DFT results

Sr2Pt2Cd (Immm, no. 71), (100) slab, t_film = 6.8 Å
functional: DFT (PBEsol)
remark: doubtful
density of states within about 0.2 eV of the Fermi level: 0.346 states/eV per atom

BaAgAs (P6_3/mmc, no. 194), (11-20) slab, t_film = 9.1 Å
functional: DFT (PBEsol)
ionization energy: 3.41 eV